Calculated properties

Within r2SCAN, the (001) surface of Ba5Mo2N7 (P-1) (ending in MoN over BaN) is found to have an E_surf of 1.0 J/m².
The (101) facet of Ga6AgSr (No. 123) (terminated by a half-occupied layer of Sr, with Ga beneath) was studied in r2SCAN, where its E_surf equals 0.9 J/m².
Within r²SCAN+U, the (01-12) facet of manganese metagermanate ilmenite (O-terminated, with O and Mn beneath) is found to have an E_surf of 1.2 J/m².
Within r2SCAN, the (112) surface of CaCuAuSi2 (I-4m2) (ending in Si over CaCuAu) is found to have an E_surf of 1.1 J/m².
Within r2SCAN, the (111) surface of B2 ScRu (Pm-3m) (ending in half a plane of Ru over Sc) is found to have an E_surf of 2.1 J/m².
Within r²SCAN+U, the (110) facet of trirutile Fe2LiF6 (No. 102) (terminated by 3 F, with Li2Fe4F6 beneath) is found to have an E_surf of 0.8 J/m².
Within r2SCAN, the (210) facet of cubic lanthanum titanium trioxide (No. 221) (terminated by a half-occupied layer of TiO2, with LaO beneath) is found to have an E_surf of 1.4 J/m².
The (100) facet of Heusler InNi2Sc (terminated by a half-occupied layer of Ni, with ScIn beneath) was studied in r2SCAN, where its E_surf equals 1.9 J/m².
The (10-11) facet of A-type dysprosium oxide (terminated by a half-occupied layer of O, with Dy beneath) was studied in r2SCAN, where its E_surf equals 1.3 J/m².
Within r2SCAN, the (010) facet of Au4CaSi2 (No. 65) (terminated by 2 Au, with Si beneath) is found to have an E_surf of 0.7 J/m².
Within r2SCAN, the (101) facet of SrGe2B2O8 (No. 62) (terminated by 2 O, with Sr beneath) is found to have an E_surf of 0.9 J/m².
Within r2SCAN, the (111) facet of ordered CoGa0.5Al0.5 (No. 225) (terminated by a half-occupied layer of Al, with Co beneath) is found to have an E_surf of 2.5 J/m².
Within r2SCAN, the (0001) facet of ZrPdF6 (No. 148) (terminated by a half-occupied layer of Pd, with 3 F beneath) is found to have an E_surf of 0.5 J/m².
The (001) surface of MgMnSi2O6 (C2/c) (ending in O over O and SiO) was studied in r²SCAN+U, where its E_surf equals 1.4 J/m².
The (010) surface of Ag2PO4 (Fddd) (ending in 2 O over Ag) was studied in r2SCAN, where its E_surf equals 0.5 J/m².
The (001) facet of aluminum tantalate (No. 12) (terminated by 2 O, with Al beneath) was studied in r2SCAN, where its E_surf equals 0.9 J/m².
The (001) facet of IrErGe2 (No. 71) (terminated by a half-occupied layer of Er, with 2 Ge beneath) was studied in r2SCAN, where its E_surf equals 1.3 J/m².
Within r2SCAN, the (100) facet of antimony pentoxide (No. 15) (O-terminated, with Sb beneath) is found to have an E_surf of 1.0 J/m².
Within r2SCAN, the (101) facet of RuNb8 (No. 139) (terminated by a half-occupied layer of Nb2Ru, with 3 Nb beneath) is found to have an E_surf of 2.7 J/m².
The (001) facet of SnRuMn2 (No. 119) (terminated by a half-occupied layer of MnSn, with MnRu beneath) was studied in r2SCAN, where its E_surf equals 1.8 J/m².
The (011) facet of rubidium arsenate (No. 62) (Rb-terminated, with RbO beneath) was studied in r2SCAN, where its E_surf equals 0.3 J/m².
Within r2SCAN, the (001) facet of palladium sulfate (No. 15) (terminated by a half-occupied layer of Pd, with O beneath) is found to have an E_surf of 0.6 J/m².
Within r2SCAN, the (11-24) facet of AgSbTeO6 (No. 163) (O-terminated, with AgSbTeO4 beneath) is found to have an E_surf of 0.9 J/m².
Within r2SCAN, the (10-2) facet of CsCN5 (No. 14) (terminated by a half-occupied layer of N, with N beneath) is found to have an E_surf of 0.1 J/m².